Calculated properties

* Nb2CS2 (R-3m), r2SCAN structure: LAK (remark: without dispersion, so weakly bound layers or chains may lie too far apart) areal ballistic conductance for transport normal to the (0001) plane 0.120 ×10¹⁵ S/m², areal ballistic conductance for transport normal to the (10-10) plane 0.494 ×10¹⁵ S/m², areal ballistic conductance for transport normal to the (11-20) plane 0.499 ×10¹⁵ S/m², areal ballistic conductance for transport normal to the (10-11) plane 0.493 ×10¹⁵ S/m²
* theta-TaN: LAK (remark: not checked against measurements) areal ballistic conductance for transport normal to the (0001) plane 0.0180 ×10¹⁵ S/m², areal ballistic conductance for transport normal to the (10-10) plane 0.0288 ×10¹⁵ S/m², areal ballistic conductance for transport normal to the (11-20) plane 0.0288 ×10¹⁵ S/m², areal ballistic conductance for transport normal to the (10-11) plane 0.0248 ×10¹⁵ S/m², ⟨G/A⟩ in the ballistic limit, averaged over all plane normals 0.0256 ×10¹⁵ S/m²